Calculated properties

* Cmcm ZrSi2(001) on Fm-3m GeTe(100), fit 4: r2SCAN+rVV10 with HSE06 band edges (remark: this method failed a lab check: a barrier's change between two metals on one substrate) electron barrier 0.433 eV, hole barrier -0.151 eV